DFT results

formula	space group	case	functional	remark	E_form [eV]
Ba3 O9 Pb1 Ti2	P3̄m1	Baᵢ× center, 30-atom cell, from the pure elements	optB88-vdW	doubtful: it includes the strain energy of another functional's geometry	5.6